crystal  system  theory  shortest C–Mo bond length between adsorbate and surface [angstrom]  shortest O–Mo bond length between adsorbate and surface [angstrom]  r(C–H) within the adsorbate [angstrom]  r(C–O) within the adsorbate [angstrom]
HCHO adsorbed on Mo(110) precovered with 12.5 CO per nm²  1.12 nm² cell  rev-vdW-DF2  2.19  2.09  1.09  1.42